Computed values

Q: What does PET-MAD-S 1.6 (machine-learned potential) give for a neutral native Nb interstitial in Nb2F5 in Im-3m, #229 (42-atom supercell, Nb-rich conditions)?
A: The formation energy is 2.35 eV.

Task: estimate the r²SCAN result for a neutral H interstitial in BaOsBiO6 in P312 (27-atom cell, from the pure elements).
Answer: formation energy 1.23 eV

Task: estimate the GGA-PBEsol result for a neutral Al-on-Fe antisite defect (next to 2 Al and 12 Fe) in Fe8Al in I4/mmm, #139 (27-atom supercell, Al-rich conditions).
Answer: formation energy -0.46 eV

Task: estimate the r2SCAN+SOC result for a neutral native As interstitial in Ga4N2PAs in Cm, #8 (32-atom supercell, referenced to the pure elements) (remark: doubtful: it includes the strain energy of another functional's geometry).
Answer: formation energy 2.80 eV

Q: What does WC give for a neutral vacant Hg site (site 2 of 3) in ordered Hg0.75Zn0.25Se0.5Te0.5 in Pm, #6 (32-atom supercell, referenced to the pure elements) (remark: doubtful: it includes the strain energy of another functional's geometry)?
A: The formation energy is 1.25 eV.

Q: What does GGA-PBEsol give for a neutral vacant Al site (next to 4 Sb) in Ga5Al2As2Sb5 in P1, #1 (28-atom supercell, referenced to the pure elements) (remark: doubtful)?
A: The formation energy is 1.86 eV.

Q: What does r²SCAN give for a neutral native Se interstitial in Cd5ZnSe6 in P3m1, #156 (36-atom supercell, referenced to the pure elements)?
A: The formation energy is 0.97 eV.

Q: What does MACE-MPA-0 (machine-learned potential) give for a neutral Pt-on-Al antisite (next to 4 Pt and 3 Ru) in Ru3Pt4NiAl4 in Cm (36-atom cell, from the pure elements)?
A: The formation energy is 1.61 eV.

Q: What does HSE give for a neutral K-on-Cs antisite defect in Cs2KCdF6 in C2/m, #12 (30-atom supercell, referenced to the pure elements) (remark: doubtful: it includes the strain energy of another functional's geometry)?
A: The formation energy is 0.18 eV.

Task: estimate the HSE result for a neutral vacant F site in CsSnF2Br in Cm, #8 (35-atom supercell, referenced to the pure elements) (remark: doubtful: it includes the strain energy of another functional's geometry).
Answer: formation energy 4.77 eV

Task: estimate the HSE result for a neutral vacant As site (site 2 of 4) in ordered In0.25Al0.75As in P3m1, #156 (32-atom supercell, referenced to the pure elements) (remark: doubtful: it includes the strain energy of another functional's geometry).
Answer: formation energy 3.94 eV

Task: estimate the LDA result for a neutral vacant S site (site 6 of 6) in Mo3VS6Se2 in Cm, #8 (24-atom supercell, referenced to the pure elements) (remark: doubtful: it includes the strain energy of another functional's geometry).
Answer: formation energy 3.43 eV

Q: What does GGA-PBEsol give for a neutral He interstitial in TaBi6O12 in R-3, #148 (38-atom supercell, referenced to the pure elements) (remark: doubtful: the cells may differ in a second way, such as a distortion that only some of them made, so their differences needn't come from the stated change)?
A: The formation energy is 0.45 eV.

Q: What does HSE give for a neutral vacant Au site (next to 6 Au and 8 Zn) in NiAu4Zn3 in P4/mmm, #123 (32-atom supercell, referenced to the pure elements) (remark: doubtful: it includes the strain energy of another functional's geometry)?
A: The formation energy is 0.62 eV.

Q: What does HSE give for a neutral vacant Sb site (5-fold site) in CaSb3 in C2/m, #12 (32-atom supercell, Sb-rich conditions) (remark: doubtful: it includes the strain energy of another functional's geometry)?
A: The formation energy is 0.89 eV.

Task: estimate the r²SCAN result for a neutral vacant Hg site (site 1 of 2) in ordered Mg0.2Cd0.4Hg0.4Te in Cm, #8 (30-atom supercell, referenced to the pure elements) (remark: doubtful).
Answer: formation energy 2.04 eV

Task: estimate the r2SCAN+D3(BJ) result for a neutral vacant vanadium site (next to 1 S and 5 Se) in WVS2Se2 in P1, #1 (24-atom supercell, referenced to the pure elements).
Answer: formation energy 4.47 eV

Task: estimate the SevenNet-0 (machine-learned potential) result for a neutral Ga-on-Al antisite defect in InGa3Al2P6 in C222, #21 (24-atom supercell, referenced to the pure elements).
Answer: formation energy 0.47 eV

Task: estimate the HSE result for a neutral vacant Al site in TiCoNi2Al4 in P4/mmm, #123 (32-atom supercell, referenced to the pure elements) (remark: doubtful: it includes the strain energy of another functional's geometry).
Answer: formation energy 2.15 eV

Q: What does r2SCAN-L give for a neutral C interstitial in Zr4InTe8 in R-3m, #166 (26-atom supercell, referenced to the pure elements) (remark: doubtful: it includes the strain energy of another functional's geometry)?
A: The formation energy is 1.48 eV.

Q: What does LDA give for a neutral H interstitial in Cs2RuCl2Br4 in I4/mmm, #139 (36-atom supercell, referenced to the pure elements) (remark: doubtful: it includes the strain energy of another functional's geometry)?
A: The formation energy is -0.18 eV.

Task: estimate the SevenNet-0 (machine-learned potential) result for a neutral La vacancy (17-fold site) in Mg4La2RhAg in Amm2 (32-atom cell, from the pure elements).
Answer: formation energy 2.18 eV

Q: What does SevenNet-l3i5 (machine-learned potential) give for a neutral vacant Ga site (next to 1 As and 3 P) in Ga3P2As in Pmn2_1, #31 (24-atom supercell, referenced to the pure elements)?
A: The formation energy is 2.98 eV.

Q: What does HSE give for a neutral Mn-on-Pt antisite in MnIrPt2 in P4/mmm (32-atom cell, from the pure elements) (remark: doubtful: it includes the strain energy of another functional's geometry)?
A: The formation energy is -0.31 eV.

Task: estimate the HSE result for a neutral vacant I site (next to 1 Rb and 5 Tl) in RbTl3I4 in Cmmm, #65 (32-atom supercell, referenced to the pure elements) (remark: doubtful: it includes the strain energy of another functional's geometry).
Answer: formation energy 3.09 eV

Task: estimate the LDA result for a neutral Mg vacancy (11-fold site) in Mg5Sn2 in C2/c (28-atom cell, Mg-rich) (remark: doubtful: it includes the strain energy of another functional's geometry).
Answer: formation energy 0.32 eV

Task: estimate the GGA-PBEsol result for a neutral O interstitial in HfIrRh2 in P4/mmm, #123 (32-atom supercell, referenced to the pure elements).
Answer: formation energy -0.49 eV

Q: What does MACE-MPA-0 (machine-learned potential) give for a neutral Mo vacancy in Ti3MoC4 in R-3m (32-atom cell, from the pure elements)?
A: The formation energy is 5.26 eV.

Q: What does SOGGA11 give for a neutral Ar interstitial in ordered Ba0.75Ca0.25Te in P2/c, #13 (32-atom supercell, referenced to the pure elements) (remark: doubtful: it includes the strain energy of another functional's geometry)?
A: The formation energy is 3.05 eV.

Task: estimate the HSE result for a neutral vacant C site in W2Cr2CN3 in P-6m2, #187 (32-atom supercell, referenced to the pure elements) (remark: doubtful: it includes the strain energy of another functional's geometry).
Answer: formation energy 0.07 eV

Task: estimate the r²SCAN result for a neutral Li interstitial in Cd4HgZnS6 in P3m1, #156 (36-atom supercell, referenced to the pure elements).
Answer: formation energy -0.46 eV

Q: What does GAM give for a neutral Y vacancy (14-fold site) in Y6NiSn2 in P-62m (27-atom cell, from the pure elements) (remark: doubtful: it includes the strain energy of another functional's geometry)?
A: The formation energy is 2.72 eV.